AlGeLaPt (Cmcm) by DFT (PBEsol) → formation energy -1.05 eV per atom
CoNbRu<sub>3</sub>Ta<sub>3</sub> (Amm2), +3% [100]/[001] shear strain by PET-OMat-S (machine-learned potential) → energy relative to the unstrained cell 2.274 meV/atom, shear stress 1.525 GPa
Ge<sub>2</sub>La<sub>3</sub>Sn<sub>4</sub> (C2/m) by MACE-MPA-0 (machine-learned potential) → shear modulus (Hill average) 21.08 GPa, Young's modulus (Hill average) 55.93 GPa, Poisson's ratio (Hill average) 0.327, longitudinal speed of sound in a polycrystal 3.465 km/s, transverse speed of sound in a polycrystal 1.758 km/s, elastic Debye temperature 193.1 K
GaH<sub>6</sub>Li<sub>3</sub> (C2/m) by vdW-DF2 → hole mass (harmonic mean over directions) 0.491 m_e
CaO<sub>8</sub>SrY<sub>4</sub> (Amm2), (001) biaxial strain, ε = -2.4% by DD-r2SCANH → theoretical band gap 5.56 eV
Ga<sub>5</sub>H<sub>9</sub> (I4mm), pressure: 2 GPa by r2SCAN+D4 → theoretical band gap 2.21 eV
Mg2Hf2SbAs (Cmcm), +1% biaxial strain in the (001) plane by r2SCAN-L → theoretical band gap 0.00 eV
CuNi<sub>4</sub>Sc (F-43m) by SevenNet-l3i5 (machine-learned potential) → bulk modulus 197 GPa
TiMo3Si2C6 (P3m1) by DFT (PBEsol) (remark: doubtful: the average over energy may be far from the value at the Fermi level itself, and can even change the other way) → density of states within about 0.4 eV of the Fermi level 0.433 states/eV per atom
GeSi<sub>5</sub> (P-3m1), +2% [0001] uniaxial strain, lateral dimensions fixed by DFT (PBEsol) → lowest optical phonon at the zone centre (negative if imaginary) 55.08 cm⁻¹
Cd<sub>3</sub>Mg<sub>2</sub>Se<sub>4</sub>Te (R3m) by BEEF-vdW → volume 30.5 Å³ per atom
Ti3Ru3Si2Ge (P-6) by DFT (r2SCAN) → formation energy -0.85 eV per atom
Ir<sub>2</sub>Nb<sub>3</sub>Zr<sub>3</sub> (Pmm2) by DFT (r2SCAN) → bulk modulus 186 GPa
AsFI₂ (Cm) by DFT-LDA (remark: doubtful) → hole mass (harmonic mean over directions) 0.392 m_e
Hg<sub>3</sub>Pb<sub>2</sub>S<sub>6</sub>Sn (P3m1), lattice fixed to that of Pb<sub>2</sub>Cd<sub>3</sub>SnS<sub>6</sub> by TM → theoretical band gap 0.00 eV
BaCl<sub>5</sub>ILiY (P1) by SCAN (remark: doubtful: it includes the strain energy of another functional's geometry) → formation energy -2.48 eV per atom